{"formula": "MgMnO2", "sg": "P3m1, #156", "xc": "SevenNet-0 (machine-learned potential)", "minimum optical phonon frequency ω_min at the Γ point (imaginary modes negative) [cm^-1]": 51.53}